α-Al2O3 [R-3c], C on Al's site next to N on O's site, charge -1, spin 1/2, about C1 symmetry, nucleus: Al with 6 O at 1.75 to 2.13 Å, 3.12 Å from the atom with the most spin by r²SCAN on HSE06 geometries (remark: this charge is never the stable one; the sign means little, as η is near 1) => quadrupole coupling eQVzz/h of ²⁷Al -7.77 MHz
aluminum nitride (AlN), H interstitial adjacent to the N self-interstitial (H_i–N_i), charge +1, spin 1/2, about C1 symmetry, nucleus: Al with 4 N at 1.83 to 1.90 Å, 2.66 Å from the atom with the most spin by r²SCAN on HSE06 geometries => quadrupole coupling eQVzz/h of ²⁷Al 12.4 MHz, net spin on the atom (in its Voronoi cell) 0.018 electrons